Computed values

When tetragonal Hf2AgZn2 (space group P4/mbm, No. 127) is calculated with r²SCAN, the calculated band gap is 0.00 eV. When CaAgBiTe3 (space group P21/m) is calculated with r²SCAN+rVV10, the band center ε_5s − E_VBM of occupied Te states is -10.84 eV, the n(Te 5p) per atom summed over filled states is 4.8 and the band center ε_5p − E_VBM of occupied Te states is -2.32 eV. When hexagonal HfOsAs (space group P-62m, No. 189) is calculated with r²SCAN, the calculated energy gap including spin-orbit interaction is 0.00 eV. When HfOsAs (P-62m) is measured, the band gap is 0 eV (C22 (Fe2P type), a metal, no gap). When monoclinic KCuCl4 (space group P21/c, No. 14) is calculated with r²SCAN+rVV10, the ΔH_f is -1.19 eV atom⁻¹. We ran r²SCAN on Y3Fe8Ni (space group R-3m) and found that its shear modulus of elasticity is 56.3 GPa, its modulus of elasticity in tension is 144 GPa, its lateral contraction ratio ν is 0.28, its ρ_calc is 6.85 g/cm^3, its bulk modulus is 109 GPa and its universal anisotropy index A^U is 0.08. We ran r²SCAN on tetragonal ScMg4Cu5 (space group P4/mmm, No. 123) and found that its width of the hyperbolic region is 0.00 eV and its ⟨ε_2^inter⟩ (800–2500 nm) is 33. When tetragonal Zr2MnRh (space group P4/mmm, No. 123) is calculated with r²SCAN, the small-sphere absorption in water over the 400–700 nm range is 18 μm²/μm³ and the small-sphere absorption in water over the 700–1350 nm range is 5.1 μm²/μm³. When orthorhombic Hf6VRh5 (space group Pmmn, No. 59) is calculated with r²SCAN, the average Hf Bader charge is 1.49 e, the average V Bader charge is 0.16 e and the average Rh Bader charge is -1.82 e. When monoclinic C9H9BrO (space group P21/c, No. 14) is calculated with r²SCAN+rVV10, the ⟨V_Bader⟩(C) is 9.9 Å3, the ⟨V_Bader⟩(H) is 6.0 Å3, the ⟨V_Bader⟩(O) is 16.8 Å3 and the ⟨V_Bader⟩(Br) is 36.8 Å3. When tetragonal TaPd12In3 (space group P4/mmm, No. 123) is calculated with r²SCAN, the interband contribution to ε_2 at 3 eV is 15 and the interband contribution to ε_2 at 5 eV is 5.8. When TiNiAuAl (space group F-43m) is calculated with r²SCAN, the nearest-neighbour bond length d(Ni–Al) is 2.66 angstrom, the nearest-neighbour bond length d(Ti–Au) is 2.66 angstrom and the nearest-neighbour bond length d(Ti–Ni) is 2.66 angstrom. When rhombohedral YAlS3 (space group R-3, No. 148) is calculated with r²SCAN, the m_e* (∥ ab) is 0.65 mₑ and the electron effective mass along c is 7.9 mₑ.